| Formula | Method | Result |
|---|---|---|
| oxygen on Ir(111) at +4% strain | HSE06 (VASP) | O adatom adsorption energy (1/4 ML) -1.71 eV; differential E_ad of O (θ from 1/4 to 1/2 ML) -1.07 eV; differential O adsorption energy from 1/2 to 1 ML -0.9 eV; ΔΦ at 1/4 ML 0.017 eV |
| atomic oxygen on a W monolayer on Mo/W(110) | PET-MAD (a learned potential) | O adatom adsorption energy (1/4 ML) -4.87 eV; differential E_ad of O (θ from 1/4 to 1/2 ML) -5.05 eV; differential O adsorption energy from 1/2 to 1 ML -4.41 eV; frequency of the oxygen vibration normal to the surface at 1/4 ML coverage 505 cm^-1 |
| oxygen on a monolayer of Hf on Zr on Hf(0001) at +2% strain | the mean of r2SCAN and BEEF-vdW | O adatom adsorption energy (1/4 ML) -6.36 eV; ΔΦ at 1/4 ML -0.25 eV; ΔE for exchanging the top two layers in the presence of oxygen 0.033 eV per atom |
| O on 2 ML Ni/Cu(111) | the mean of r2SCAN and BEEF-vdW | O adatom adsorption energy (1/4 ML) -2.47 eV; differential E_ad of O (θ from 1/4 to 1/2 ML) -1.67 eV; differential O adsorption energy from 1/2 to 1 ML -0.255 eV; ΔE for exchanging the top two layers in the presence of oxygen 0.00 eV per atom |
| oxygen on a monolayer of Fe on Cu(111) at -3% strain | r2SCAN (our DFT code) | O adatom adsorption energy (1/4 ML) -3.22 eV; differential E_ad of O (θ from 1/4 to 1/2 ML) -2.45 eV; differential O adsorption energy from 1/2 to 1 ML -1.57 eV; ΔΦ at 1/4 ML 0.21 eV |
| O on 2 ML Rh/Ru(0001) under -2% strain | BEEF-vdW (Quantum ESPRESSO, free layers: 2, k points: 12, layers: 4) | O adatom adsorption energy (1/4 ML) -1.85 eV; frequency of the oxygen vibration normal to the surface at 1/4 ML coverage 494 cm^-1 |
| O-covered Ag(111) under a strain of +1% | BEEF-vdW (Quantum ESPRESSO) | O adatom adsorption energy (1/4 ML) -0.28 eV; differential E_ad of O (θ from 1/4 to 1/2 ML) 0.637 eV; ΔΦ at 1/4 ML 1.24 eV; frequency of the oxygen vibration normal to the surface at 1/4 ML coverage 337 cm^-1 |
| O* on the Pt monolayer of Pt/Os/Au(111) | PET-MAD (a learned potential) | O adatom adsorption energy (1/4 ML) -2.58 eV; differential E_ad of O (θ from 1/4 to 1/2 ML) -1.76 eV; differential O adsorption energy from 1/2 to 1 ML -0.916 eV; frequency of the oxygen vibration normal to the surface at 1/4 ML coverage 357 cm^-1 |
| oxygen on a monolayer of Al on Ag on Au(111) | the mean of r2SCAN and BEEF-vdW | O adatom adsorption energy (1/4 ML) -4.39 eV; frequency of the oxygen vibration normal to the surface at 1/4 ML coverage 321 cm^-1; ΔE for exchanging the top two layers in the presence of oxygen 1.9 eV per atom |
| O-covered Ru(0001) under a strain of -4% | PET-MAD (a learned potential) | O adatom adsorption energy (1/4 ML) -3.34 eV; differential E_ad of O (θ from 1/4 to 1/2 ML) -3.20 eV; differential O adsorption energy from 1/2 to 1 ML -2.04 eV; frequency of the oxygen vibration normal to the surface at 1/4 ML coverage 540 cm^-1 |
| O-covered Mo(110) under a strain of -3% | the mean of r2SCAN and BEEF-vdW | O adatom adsorption energy (1/4 ML) -4.18 eV; differential E_ad of O (θ from 1/4 to 1/2 ML) -3.80 eV; ΔΦ at 1/4 ML 0.06 eV; frequency of the oxygen vibration normal to the surface at 1/4 ML coverage 506 cm^-1; ΔE for exchanging the top two layers in the presence of oxygen 0.00 eV per atom |
| O adsorbed on monolayer Rh on Au(111) under -3% strain | PET-MAD (a learned potential) | O adatom adsorption energy (1/4 ML) -3.96 eV; differential E_ad of O (θ from 1/4 to 1/2 ML) -3.23 eV; differential O adsorption energy from 1/2 to 1 ML -2.28 eV; frequency of the oxygen vibration normal to the surface at 1/4 ML coverage 456 cm^-1 |
| oxygen on Al(111) | the mean of r2SCAN and BEEF-vdW | O adatom adsorption energy (1/4 ML) -4.46 eV; differential E_ad of O (θ from 1/4 to 1/2 ML) -4.79 eV; differential O adsorption energy from 1/2 to 1 ML -5.11 eV; ΔΦ at 1/4 ML -0.068 eV; frequency of the oxygen vibration normal to the surface at 1/4 ML coverage 373 cm^-1; ΔE for exchanging the top two layers in the presence of oxygen 0.00 eV per atom |
| chemisorbed O on 1 ML of Al on Ti-covered Pt(111) strained by -0.5% | PET-MAD (a learned potential) | O adatom adsorption energy (1/4 ML) -5.41 eV; differential E_ad of O (θ from 1/4 to 1/2 ML) -5.49 eV; differential O adsorption energy from 1/2 to 1 ML -5.99 eV; frequency of the oxygen vibration normal to the surface at 1/4 ML coverage 395 cm^-1 |
| O on 2 ML Pt/Al(111) | PET-MAD (a learned potential) | O adatom adsorption energy (1/4 ML) -2.09 eV; differential E_ad of O (θ from 1/4 to 1/2 ML) -1.34 eV; differential O adsorption energy from 1/2 to 1 ML 0.00914 eV; frequency of the oxygen vibration normal to the surface at 1/4 ML coverage 417 cm^-1 |
| O-covered Pd(111) under a strain of -1.3% | the mean of r2SCAN and BEEF-vdW | O adatom adsorption energy (1/4 ML) -1.31 eV; differential E_ad of O (θ from 1/4 to 1/2 ML) -0.505 eV; differential O adsorption energy from 1/2 to 1 ML 0.835 eV; frequency of the oxygen vibration normal to the surface at 1/4 ML coverage 459 cm^-1; ΔE for exchanging the top two layers in the presence of oxygen 0.00 eV per atom |
| O-covered Cu(111) under a strain of +1% | the mean of r2SCAN and BEEF-vdW | O adatom adsorption energy (1/4 ML) -1.60 eV; differential E_ad of O (θ from 1/4 to 1/2 ML) -0.31 eV; differential O adsorption energy from 1/2 to 1 ML 1.11 eV; ΔE for exchanging the top two layers in the presence of oxygen 0.00 eV per atom |
| oxygen on Ti_ML/Ru(0001) | PET-MAD (a learned potential) | O adatom adsorption energy (1/4 ML) -6.34 eV; differential E_ad of O (θ from 1/4 to 1/2 ML) -6.00 eV; differential O adsorption energy from 1/2 to 1 ML -5.61 eV; frequency of the oxygen vibration normal to the surface at 1/4 ML coverage 551 cm^-1 |
| O on Os–Ru–Os(0001) under -1.3% strain | PET-MAD (a learned potential) | O adatom adsorption energy (1/4 ML) -3.38 eV; differential E_ad of O (θ from 1/4 to 1/2 ML) -3.07 eV; differential O adsorption energy from 1/2 to 1 ML -2.48 eV; frequency of the oxygen vibration normal to the surface at 1/4 ML coverage 534 cm^-1 |
| O adsorbed on monolayer Tc on Mo(110) under +6% strain | PET-MAD (a learned potential) | O adatom adsorption energy (1/4 ML) -4.47 eV; differential E_ad of O (θ from 1/4 to 1/2 ML) -4.04 eV; differential O adsorption energy from 1/2 to 1 ML -3.72 eV; frequency of the oxygen vibration normal to the surface at 1/4 ML coverage 332 cm^-1 |
| O-covered Nb(110) under a strain of +3% | BEEF-vdW (VASP) | O adatom adsorption energy (1/4 ML) -4.96 eV; ΔΦ at 1/4 ML -0.12 eV; frequency of the oxygen vibration normal to the surface at 1/4 ML coverage 448 cm^-1 |
| O on Rh–Zn–Rh(111) under +2% strain | PET-MAD (a learned potential) | O adatom adsorption energy (1/4 ML) -3.32 eV; differential E_ad of O (θ from 1/4 to 1/2 ML) -2.52 eV; differential O adsorption energy from 1/2 to 1 ML -1.44 eV; frequency of the oxygen vibration normal to the surface at 1/4 ML coverage 517 cm^-1 |
| O adsorbed on monolayer Ti on Ir(111) under +0.8% strain | PET-MAD (a learned potential) | O adatom adsorption energy (1/4 ML) -6.56 eV; differential E_ad of O (θ from 1/4 to 1/2 ML) -6.52 eV; differential O adsorption energy from 1/2 to 1 ML -5.77 eV; frequency of the oxygen vibration normal to the surface at 1/4 ML coverage 517 cm^-1 |
| oxygen on Sc(0001) | HSE06 (our DFT code, free layers: 2, layers: 4, vacuum ang: 18) | O adatom adsorption energy (1/4 ML) -6.84 eV; ΔΦ at 1/4 ML -0.23 eV |